First-principles data

| crystal | space group | case | method | remark | result |
|---|---|---|---|---|---|
| underdense amorphous InGaZnO4 of density 5.53 g/cm³ | - | O atom (of a hydroxyl; neighbours Zn at 1.96 Å (which has 5 O), Zn at 2.11 Å (5 O), In at 2.26 Å (5 O); H at 0.974 Å; 0.97 Å from the defect) at interstitial H (charge +1; as a hydroxyl; nearest metals Zn at 2.3 Å, Zn at 2.4 Å, In at 2.5 Å, Ga at 2.7 Å and Ga at 3.4 Å) | HSE06 ΔSCF on r2SCAN geometries | a learned potential made the glass; without the cell's charged background, about 0.2 eV higher per unit of positive charge | O 1s core-level binding energy shift relative to the O average in the defect-free film 1.61 eV |
| amorphous In-Ga-Zn oxide (In:Ga:Zn = 1:1:2) | - | O atom (neighbours Zn at 1.95 Å (which has 4 O), Zn at 2.02 Å (4 O), In at 2.10 Å (6 O), In at 2.19 Å (4 O); 3.03 Å from the defect) at interstitial H (charge -1; as H on metal; nearest metals Zn at 1.7 Å, In at 1.9 Å, Zn at 2.7 Å, Ga at 2.9 Å and Zn at 3.4 Å) | LAK ΔSCF on r2SCAN geometries | not checked against measurements; a learned potential made the glass; usually not the lowest form at this charge; includes a lasting rearrangement of the glass; without the cell's charged background, about 0.2 eV higher per unit of positive charge | O 1s core-level binding energy shift relative to the O average in the defect-free film -0.34 eV |
| non-crystalline ZrO2 layer over a non-crystalline Al2O3 underlayer | - | O atom (bonded to 4 Zr at 2.08 to 2.73 Å; 1.8 Å into the amorphous ZrO2 from the interface) in a stack | PBEsol ΔSCF on HSE06 geometries | atoms' shifts narrowly missed their lab check; one small model of the interface | O 1s core-electron binding energy shift (ΔCEBE), with the a-ZrO2 interior average set to zero -0.52 eV; initial-state contribution to the O 1s core-level shift relative to the mean line inside the amorphous ZrO2 -0.45 eV; screening contribution to the O 1s binding energy shift relative to the average in the amorphous ZrO2 interior -0.07 eV |
| monoclinic HfO2(010) between W(110) electrodes | - | O atom (bonded to 3 W at 2.05 to 2.19 Å and 1 Hf at 2.06 Å; 1.3 Å outside the electrode's outer plane) in a stack | LAK ΔSCF on r2SCAN geometries | atoms' shifts narrowly missed their lab check; one small model of the interface; the shift's zero is unsure by a few tenths of an eV | O 1s peak shift towards higher binding energy from the average position in monoclinic HfO2(010) at 3 to 5.5 Å from the metal surface 0.26 eV |
| amorphous multicomponent oxide with In, Ga and Zn cations in a mole ratio of 3:1:2 | - | O atom (neighbours Zn at 1.86 Å (which has 4 O), Zn at 1.90 Å (4 O), In at 2.07 Å (5 O); 3.94 Å from the defect) at an O vacancy holding two H (charge 0; as two H on metals; the missing O was bonded to 1 In, 1 Ga and 2 Zn; nearest metals Zn at 1.9 Å, Ga at 1.9 Å, Zn at 2.2 Å, In at 2.8 Å and Ga at 3.4 Å) | LAK ΔSCF on r2SCAN geometries | not checked against measurements; a learned potential made the glass | O 1s core-level binding energy shift relative to the O average in the defect-free film -0.54 eV |
| zinc oxide | - | (Va_Zn–In_Zn) defect complex, charge -1, atom: O with 2 Zn at 1.91 Å and 1 In at 1.99 Å, 2.0 Å from the defect | HSE06 ΔSCF on r2SCAN geometries | such values missed their lab check | O 1s binding energy shift with respect to the pristine bulk -0.92 eV |
| SiO2/Si(001) under 1.5% biaxial compressive strain | - | O atom (bonded to 2 Si at 1.63 to 1.65 Å with an angle of 132°; 3.3 Å from the defect's centre; 1.8 Å into the amorphous SiO2 from the interface) at an O vacancy (charge 0; 0.4 Å into the Si from the interface) in a stack | HSE06 ΔSCF | atoms' shifts narrowly missed their lab check; one small model of the interface | ΔBE(O 1s) vs. the interior mean of defect-free amorphous SiO2 -0.75 eV |
| amorphous In-Ga oxide (In:Ga = 3:1) | - | O atom (of a hydroxyl; neighbours In at 2.14 Å (which has 5 O), In at 2.21 Å (5 O), In at 2.54 Å (6 O); H at 1.002 Å; 1.0 Å from the defect) at interstitial H (charge -1; as a hydroxyl; nearest metals In at 2.4 Å, In at 2.5 Å, In at 2.6 Å, Ga at 2.9 Å and In at 2.9 Å) | HSE06 ΔSCF on r2SCAN geometries | a learned potential made the glass; it may ionize in a larger cell; metals trap two of the electrons, and in HSE06 such forms are almost never as stable as charge +1; without the cell's charged background, about 0.2 eV higher per unit of positive charge | O 1s core-level binding energy shift relative to the O average in the defect-free film 0.78 eV |
| amorphous In-Ga-Zn oxide (In:Ga:Zn = 4:2:3) | - | O atom (neighbours Ga at 1.94 Å (which has 5 O), Ga at 2.00 Å (5 O), In at 2.18 Å (5 O), In at 2.22 Å (6 O)), defect-free, quenched sample 1 | r2SCAN ΔSCF | not checked against measurements; a learned potential made the glass | O 1s core-level binding energy shift relative to the O average in the defect-free film 0.03 eV |
| amorphous multicomponent oxide with In, Ga and Zn cations in a mole ratio of 1:2:1 | - | O atom (neighbours Ga at 1.83 Å (which has 4 O), Ga at 1.91 Å (4 O), Zn at 2.02 Å (4 O); 2.09 Å from the defect) at an O vacancy holding one H (charge +1; as H on metal; the missing O was bonded to 1 In, 2 Ga and 1 Zn; nearest metals Ga at 1.8 Å, Ga at 2.1 Å, In at 2.2 Å, Zn at 2.4 Å and Zn at 3.6 Å) | r2SCAN ΔSCF | not checked against measurements; a learned potential made the glass; without the cell's charged background, about 0.2 eV higher per unit of positive charge | O 1s core-level binding energy shift relative to the O average in the defect-free film -0.01 eV |
| amorphous In-Ga-Zn oxide (In:Ga:Zn = 1:1:4) | - | O atom (neighbours Zn at 1.91 Å (which has 4 O), Zn at 1.98 Å (4 O), Zn at 1.99 Å (4 O); 3.39 Å from the defect) at an O vacancy holding one H (charge -1; as H on metal; the missing O was bonded to 1 In and 2 Zn; nearest metals Zn at 1.9 Å, Zn at 1.9 Å, In at 2.5 Å, Zn at 3.0 Å and Ga at 3.1 Å) | r2SCAN ΔSCF | not checked against measurements; a learned potential made the glass; metals trap two of the electrons, and in HSE06 such forms are almost never as stable as charge +1; includes a lasting rearrangement of the glass; without the cell's charged background, about 0.2 eV higher per unit of positive charge | O 1s core-level binding energy shift relative to the O average in the defect-free film -0.80 eV |
| β-Ga2O3 | C2/m | interstitial O next to interstitial O, charge 0, on the O site with 3 Ga at 1.84 to 1.94 Å, atom: O with 1 O at 1.47 Å and 3 Ga at 1.93 to 2.24 Å, bonded to the defect's own O | PBEsol ΔSCF on r2SCAN geometries | such values missed their lab check | O 1s XPS chemical shift vs. the equivalent site in the defect-free crystal 1.77 eV; O 1s core-level binding energy shift relative to the average over O sites in the perfect crystal 1.55 eV |